First-principles data

cubic Cu (space group Fm3̄m), substitutional Ga, 1 out of 27; PET-OMat-S (machine-learned potential); substitution energy -0.42 eV
trigonal PtNiAl₃ (space group P3m1), Fe on the Pt site, 1 out of 6; PET-OMat-S (machine-learned potential); substitution energy 1.95 eV